First-principles data

r2SCAN+rVV10 predicts that a Cd_Cu center (next to 8 In and 2 Ni) in NiAgCu2In8 (C222) (sublattice concentration 1/6) has a N(E) within ~0.4 eV of E_F of 0.368 states/eV per atom.

GGA-PBEsol gives Y2VRh3 (R-3m) a N(E) within ~0.4 eV of E_F of 0.628 states/eV per atom.

r²SCAN predicts that a W_Ta center in MgSc2TaN4 (P2/m) (sublattice concentration 1/4) has a N(E) within ~0.4 eV of E_F of 0.167 states/eV per atom.

r²SCAN gives La2Pt4CuSi3 (C222) (remark: doubtful) a N(E) within ~0.4 eV of E_F of 0.489 states/eV per atom.

LDA predicts that an Al_Sn center in Zr5Sn3 (P63/mcm) (sublattice concentration 1/12) has a N(E) within ~0.4 eV of E_F of 0.659 states/eV per atom.

LDA predicts that a Zn_Pt center in Nb2Mn3Pt (R-3m) (sublattice concentration 1/4) has a N(E) within ~0.4 eV of E_F of 1.207 states/eV per atom.

vdW-DF-C09 gives an Au_As center in Cu3AsS4 (P-43m) (sublattice concentration 1/4) a N(E) within ~0.4 eV of E_F of 0.515 states/eV per atom.

mBEEF predicts that a Ca_Hf center (14-fold site) in Hf3AlN (Cmcm) (dopant: Ca, 8.33%) has a N(E) within ~0.4 eV of E_F of 0.493 states/eV per atom.

r²SCAN gives Sc3Cu2Ga9 (C2/m) a N(E) within ~0.4 eV of E_F of 0.325 states/eV per atom.

HSE06 predicts that a neutral V vacancy (site 1 of 2) in HfNb3V2N6 (P3m1) (48-atom cell) has a N(E) within ~0.4 eV of E_F of 0.252 states/eV per atom.

HSE06 gives a Cr_V center (5-fold site) in Ti2V3C4 (C2/m) (sublattice concentration 1/9) a N(E) within ~0.4 eV of E_F of 0.290 states/eV per atom.

HSE06 predicts that a Pt_Ni center in Hf3Fe2Ni (P4/mmm) (sublattice concentration 1/4) (remark: doubtful: the average over energy may be far from the value at the Fermi level itself, and can even change the other way) has a N(E) within ~0.4 eV of E_F of 0.423 states/eV per atom.

MS-B86bl predicts that a Cu_Ni center (site 5 of 5) in Fe3Co2Ni5 (P3m1) (dopant: Cu, 5%) has a N(E) within ~0.4 eV of E_F of 0.949 states/eV per atom, a spin polarisation near the Fermi level of -61.22 %, a net spin magnetisation per cell of 57.96 Bohr magnetons and a largest atomic spin magnetic moment of 2.629 Bohr magnetons.

GGA-PBEsol predicts that Y6MnAs2 (P31m) has a N(E) within ~0.4 eV of E_F of 0.940 states/eV per atom, a spin polarisation near the Fermi level of -4.30 % and a largest atomic spin magnetic moment of 2.068 Bohr magnetons.

r²SCAN predicts that a neutral V_Ni center (next to 4 Fe and 8 Ni) in FeNi6Zn (P4/mmm) (simulation box of 32 atoms) has a N(E) within ~0.4 eV of E_F of 0.669 states/eV per atom, a spin polarisation near the Fermi level of -50.16 %, a net spin magnetisation per cell of 24.51 Bohr magnetons and a largest atomic spin magnetic moment of 3.094 Bohr magnetons.

LDA predicts that Y3SeS2 (P-3m1) has a N(E) within ~0.4 eV of E_F of 0.454 states/eV per atom.

HSE06 gives a neutral As_Se center in La4BiAs2Se (P2/m) (simulation box of 32 atoms) a N(E) within ~0.4 eV of E_F of 0.234 states/eV per atom.

GGA-PBEsol predicts that ordered InP0.25Sb0.75 (R3m) has a N(E) within ~0.4 eV of E_F of 0.073 states/eV per atom.

HSE06 predicts that an Y_Gd center in GdNi2 (Fd-3m) (sublattice concentration 1/8) has a N(E) within ~0.4 eV of E_F of 0.453 states/eV per atom, a spin polarisation near the Fermi level of 43.58 %, a net spin magnetisation per cell of 48.84 Bohr magnetons and a largest atomic spin magnetic moment of 7.433 Bohr magnetons.

HISS predicts that a neutral V_Ti center in TiRh2Pd (P4/mmm) (simulation box of 32 atoms) has a N(E) within ~0.4 eV of E_F of 0.597 states/eV per atom.

r2SCAN+rVV10 predicts that ordered Zr0.5Ti0.5CoGe (Cm) has a N(E) within ~0.4 eV of E_F of 0.714 states/eV per atom and an alloy formation enthalpy from the P63mc parent compounds TiCoGe and ZrCoGe of -4.866 meV atom⁻¹.

GGA-PBEsol gives a Ti_Zr center in Zr2MoB6 (P6/mmm) (sublattice concentration 1/12) a N(E) within ~0.4 eV of E_F of 0.356 states/eV per atom and a spin polarisation near the Fermi level of 3.26 %.

r2SCAN+rVV10 gives a neutral V-on-Ga antisite in VNiGa (P63/mmc) (36-atom cell) (remark: doubtful) a N(E) within ~0.4 eV of E_F of 0.714 states/eV per atom, a spin polarisation near the Fermi level of 9.39 %, a net spin magnetisation per cell of 0.432 Bohr magnetons and a largest atomic spin magnetic moment of 1.621 Bohr magnetons.

r²SCAN predicts that Sc2AlN (P63/mmc) has a N(E) within ~0.4 eV of E_F of 0.494 states/eV per atom.